When WPt3 [No. 139] is calculated with revTPSS (remark: doubtful: it includes the strain energy of another functional's geometry), the formation energy is -0.25 eV atom⁻¹. When ScGaZnO4 [No. 160] is calculated with GGA-PBE, the formation energy is -2.35 eV atom⁻¹. When CoSn [No. 221] is calculated with DFT-LDA, the formation energy is 0.14 eV atom⁻¹. When CoSn (P6/mmm) is measured, the formation enthalpy is -0.152 eV/atom (298 K). When TaO2Cl [No. 123] is calculated with SevenNet-0 (machine-learned potential), the formation energy is -2.36 eV atom⁻¹.